Calculated properties

Q: What does r2SCAN+rVV10 give for an isolated sheet of LuOBiS2 [P4/nmm, no. 129] (1-layer slab)?
A: The electron affinity is 3.94 eV.

Task: estimate the SevenNet-l3i5 (machine-learned potential) result for a (100)-oriented surface of ZrNiSi2 [Pmn2_1, no. 31] (5.8 Å slab).
Answer: surface energy 1.32 J/m2

Q: What does DFT (PBEsol) give for a neutral vacancy on the Se sublattice (V_Se) in BiSeCl [Pnma, no. 62] (calculated in a cell of 24 atoms)?
A: The mean outward shift of the defect site's first shell of neighbours is -0.164 Å and the largest shift of a host atom is 0.385 Å.

Task: estimate the rev-vdW-DF2 result for an isolated sheet of AuTlI4 [P2_1/c, no. 14] (1-layer slab).
Answer: electron affinity 5.41 eV

Q: What does DFT (PBE) give for the (110) surface of WMoN [I41md] (4.5 Å film)?
A: The work function is 4.15 eV.

Task: estimate the HSE06@PBE result for an isolated sheet of Ga2TeSe [R3m, no. 160] (layer count 3) (remark: doubtful).
Answer: ionization potential 4.80 eV

Task: estimate the DFT (PBEsol) result for a neutral vacancy on the Te sublattice (V_Te) (site 2 of 5) in Cd4ZnTe5 [Cm, no. 8] (30-atom simulation cell, with respect to the elemental phases).
Answer: formation energy 2.46 eV

Q: What does DFT (PBE) give for a (10-10)-oriented surface of Mg2Zn [P-62m, no. 189] (9.3 Å slab)?
A: The calculated band gap is 0.00 eV.